formula  space group  case  functional  remark  result
Na2LiRh3O6  C2/m  neutral Na vacancy, 36-atom cell  PBE  -  total spin magnetic moment of the cell 1 Bohr magnetons; largest atomic spin magnetic moment 0.090 Bohr magnetons
hexagonal ordered Ge1.5Si1.5N4  P-6  neutral V_Ge center, 28-atom host supercell  PBEsol  -  total spin magnetic moment of the cell 3.938 Bohr magnetons; largest atomic spin magnetic moment 0.603 Bohr magnetons
hexagonal CsHgSb  P63/mmc  Sn_Sb center, 25% Sn-doped  revPBE  doubtful  total spin magnetic moment of the cell 0.443 Bohr magnetons; largest atomic spin magnetic moment 0.380 Bohr magnetons
tetragonal Ba2HfS4  I4/mmm  La_Ba center, 10% La-doped  PBEsol  doubtful  total spin magnetic moment of the cell 0.001 Bohr magnetons; largest atomic spin magnetic moment 0.000 Bohr magnetons
monoclinic ordered SnS1.75Se0.25  Pm  Sb_Sn center (site 4 of 4), 1-in-8 replacement  PBE+D3(BJ)  doubtful: the moment doesn't fit the electron count, so bands are partly filled on this k-mesh  total spin magnetic moment of the cell 0.558 Bohr magnetons; largest atomic spin magnetic moment 0.082 Bohr magnetons
cubic ordered InSb0.75As0.25  P-43m  neutral As_In center, 32-atom host supercell  PBE  doubtful  total spin magnetic moment of the cell 0.239 Bohr magnetons; largest atomic spin magnetic moment 0.030 Bohr magnetons
rhombohedral HfSiC2  R3m  In_Si center, 1-in-7 replacement  optB88-vdW  doubtful  total spin magnetic moment of the cell 0.001 Bohr magnetons; largest atomic spin magnetic moment 0.000 Bohr magnetons
BP  -  neutral P vacancy in a sheet, 32-atom cell  LDA  -  total spin magnetic moment of the cell 0.995 Bohr magnetons; largest atomic spin magnetic moment 0.242 Bohr magnetons
triclinic NaBH8O7  P-1  neutral V_H center (site 2 of 8), 34-atom host supercell  LDA  -  total spin magnetic moment of the cell 1 Bohr magnetons; largest atomic spin magnetic moment 0.573 Bohr magnetons
rocksalt calcium selenide  -  As_Se center, 1-in-16 replacement  r²SCAN  -  total spin magnetic moment of the cell 1 Bohr magnetons; largest atomic spin magnetic moment 0.281 Bohr magnetons
trigonal TiSnS3Se  P3m1  neutral V_S center (site 2 of 3), biaxial ε∥ = +1.6% on (0001), 24 atoms/cell  PBE+D3(BJ)  doubtful: the moment doesn't fit the electron count, so bands are partly filled on this k-mesh  total spin magnetic moment of the cell 1.87 Bohr magnetons; largest atomic spin magnetic moment 0.431 Bohr magnetons
ZrPtS2Se2  -  I_S center (next to 1 Pt and 2 Zr) in a sheet, 25% I-doped  HSEsol  doubtful  total spin magnetic moment of the cell 0.500 Bohr magnetons; largest atomic spin magnetic moment 0.148 Bohr magnetons
MoSSe  P-6m2  As substituting for Se (site 1 of 2), 1 in 12  LDA  doubtful  total spin magnetic moment of the cell 0.274 Bohr magnetons; largest atomic spin magnetic moment 0.035 Bohr magnetons
HfTi3O8  P2/m  N substituting for O (site 1 of 4), 12.5% N  LDA  -  total spin magnetic moment of the cell 0.987 Bohr magnetons; largest atomic spin magnetic moment 0.517 Bohr magnetons
alpha-silicon nitride  P31c  Al_Si center (site 2 of 2), 1-in-12 replacement  PBE  doubtful  total spin magnetic moment of the cell 0.486 Bohr magnetons; largest atomic spin magnetic moment 0.060 Bohr magnetons
orthorhombic MgZnGeO4  I212121  neutral V_Ge center, 28-atom host supercell  PBE  -  total spin magnetic moment of the cell 4 Bohr magnetons; largest atomic spin magnetic moment 0.668 Bohr magnetons
moissanite-6H (silicon carbide)  -  N_C center (site 2 of 3), 1-in-24 replacement  PBE  doubtful  total spin magnetic moment of the cell 0.254 Bohr magnetons; largest atomic spin magnetic moment 0.013 Bohr magnetons
Pb2ZrTiO6  I4mm  F substituting for O (site 2 of 3), 16.7% F  r²SCAN  -  total spin magnetic moment of the cell 0.991 Bohr magnetons; largest atomic spin magnetic moment 0.776 Bohr magnetons
Ge (germanium)  -  N_Ge center, 6.25% N-doped  WC  doubtful: the moment doesn't fit the electron count, so bands are partly filled on this k-mesh  total spin magnetic moment of the cell 0.557 Bohr magnetons; largest atomic spin magnetic moment 0.105 Bohr magnetons
Li6GeMoO8  P2  neutral Mo-on-Li antisite (site 5 of 6), 32-atom cell  LDA  -  total spin magnetic moment of the cell 0.907 Bohr magnetons; largest atomic spin magnetic moment 0.614 Bohr magnetons
orthorhombic TaNbO5  Pmc21  neutral V_O center (next to 1 Nb and 1 Ta), 28-atom host supercell  LDA  doubtful  total spin magnetic moment of the cell 0.271 Bohr magnetons; largest atomic spin magnetic moment 0.075 Bohr magnetons
rhombohedral ordered LiTa0.5Nb0.5O3  R3  Zr_Nb center, 1-in-4 replacement  PBEsol  doubtful  total spin magnetic moment of the cell 0.999 Bohr magnetons; largest atomic spin magnetic moment 0.109 Bohr magnetons
tetragonal MgCr2O4 (magnesium chromite)  I41/amd  Ag_Mg center, 1-in-4 replacement  PBEsol+U  doubtful  total spin magnetic moment of the cell 0.004 Bohr magnetons; largest atomic spin magnetic moment 2.737 Bohr magnetons
trigonal ordered In0.75Ga0.25Te0.5Se0.5  P3m1  neutral In_Te center (next to 3 Ga), 32-atom host supercell  r2SCAN+D3(BJ)  doubtful: the moment doesn't fit the electron count, so bands are partly filled on this k-mesh  total spin magnetic moment of the cell 0.667 Bohr magnetons; largest atomic spin magnetic moment 0.107 Bohr magnetons
rhombohedral ordered Ga0.75Al0.25P0.75As0.25  R3m  neutral V_P center (site 3 of 3), 32-atom host supercell  PBE+D3(BJ)  doubtful  total spin magnetic moment of the cell 0.105 Bohr magnetons; largest atomic spin magnetic moment 0.022 Bohr magnetons
trigonal ordered Mg0.5Cd0.5Te  P3m1  Sb_Te center (next to 3 Cd and 1 Mg), 1-in-18 replacement  HSEsol  doubtful  total spin magnetic moment of the cell 1 Bohr magnetons
rhombohedral GaAlNP  R3m  Zn_Al center, 1-in-7 replacement  HSE06  doubtful  total spin magnetic moment of the cell 0.250 Bohr magnetons; largest atomic spin magnetic moment 0.029 Bohr magnetons
trigonal ordered Cd0.5Hg0.25Zn0.25Te  P3m1  Bi_Te center (next to 3 Hg and 1 Zn), 1-in-16 replacement  HSE06  doubtful  total spin magnetic moment of the cell 0.000 Bohr magnetons; largest atomic spin magnetic moment 0.000 Bohr magnetons
rhombohedral InFe3O6  R3  Hg_In center, 1-in-4 replacement  PBEsol  -  total spin magnetic moment of the cell 19 Bohr magnetons; largest atomic spin magnetic moment 3.514 Bohr magnetons
trigonal YScInN3  P3m1  Sr_Y center, 1-in-4 replacement  PBEsol  doubtful  total spin magnetic moment of the cell 0.171 Bohr magnetons; largest atomic spin magnetic moment 0.014 Bohr magnetons
beta-LuBO3  -  Zn substituting for B, 25% Zn  LAK  doubtful  total spin magnetic moment of the cell 1 Bohr magnetons
tetragonal Sn2Pb3Se4Te  I4mm  neutral Te_Pb center (next to 2 Se and 4 Te), 30-atom host supercell  rev-vdW-DF2  doubtful: the moment doesn't fit the electron count, so bands are partly filled on this k-mesh  total spin magnetic moment of the cell 0.866 Bohr magnetons; largest atomic spin magnetic moment 0.236 Bohr magnetons